[DFT (r2SCAN)] ZnGeO3 (No. 38), under uniaxial strain of +2.4% in the [010] direction: d_max from Ge to its first coordination shell = 1.808 Å, mean lateral strain ε_lat = -0.860 %